DFT results

Compound; Symmetry; System; Functional; Remark; Energy barrier [eV]
Ti5Si3; P63/mcm; exchange of a host Si atom with a neighboring Si vacancy, 3.88 Å jump with fractional vector 0, -0.39, 0.5; DFT (PBEsol); "not checked against measurements; not relaxed in its magnetic state; the jump passes through an intermediate minimum"; 4.57